Crystal, Symmetry, System, experimental value, Functional, Result
KHBr2, C2/c, on the lattice of KHI2, -, HSE, calculated smallest direct gap 5.508 eV
HfSn2S3Se3, R3, -, -, HISS, calculated smallest direct gap 1.872 eV
SO2, P2_1, at 1.5 GPa, -, HSE06+D3, calculated smallest direct gap 4.641 eV
TiAuGa, F-43m, -2.4% biaxial strain in the (001) plane, -, TASK, calculated smallest direct gap 1.220 eV
zinc-blende CdSe, F-43m, "+3% uniaxial strain along [110], other dimensions held", "unstrained CdSe (sphalerite, F-43m): band gap = 1.7 eV (300 K, direct)", WC+SOC, calculated smallest direct gap 0.177 eV
6H-SiC, -, +1% biaxial strain in the (11-20) plane, "unstrained SiC (cubic, F-43m): smallest direct gap = 6.0 eV (300 K)", HSE, calculated smallest direct gap 4.069 eV
Cs2LaBiTe4, P2/m, -, -, r²SCAN, calculated smallest direct gap 1.891 eV
AgMgInSe3, Cm, -, -, GW (G0W0 from r2SCAN), calculated smallest direct gap 1.313 eV
In2CS, I-42d, -, -, DD-r2SCANH, calculated smallest direct gap 1.589 eV
Cd4HgSe2Te3, R3m, -, -, PBE0+SOC, calculated smallest direct gap 1.004 eV
ordered Mg0.4Zn0.6O, Cm, on the lattice of Cd2Zn3O5, "Mg0.4Zn0.6O (alloy, wurtzite, P63mc): optical gap = 4.35 eV (film, 298 K, approximate, excitonic absorption edge, barrier layers, optical transmittance)", GW (G0W0 from HSE06), calculated smallest direct gap 3.536 eV
Be3ZnS3Te, R3m, -, -, HISS, calculated smallest direct gap 2.834 eV; m_h* (harmonic average over directions) 0.396 m0
AlTe, R-3m, "+1.5% biaxial strain in the (0001) plane, other dimensions held", -, r2SCANh, calculated smallest direct gap 2.125 eV
Ba2GaSbO6, Fm-3m, -, -, GGA-PBEsol, calculated smallest direct gap 0.422 eV
R-Nb2O5, -, -, "Nb2O5 (orthorhombic, Pbam): band gap = 3.5 eV", GW (G0W0 from r2SCAN), calculated smallest direct gap 4.493 eV
ordered In0.5Ga0.5Se, C2/c, -, -, r²SCAN, calculated smallest direct gap 0.793 eV